crystal & method & remark & static dielectric constant ε$_{0}$ \\
\hline
amorphous N$_{0.37}$Si$_{0.3}$H$_{0.27}$O$_{0.06}$ (2.627 g/cc) & r2SCAN meta-GGA & a learned potential made the glass & 6.78 \\
amorphous silicon-hydrogen (51 at.% Si and 49 at.% H, 1.720 g/cc) & r2SCAN meta-GGA & a learned potential made the glass & 8.22 \\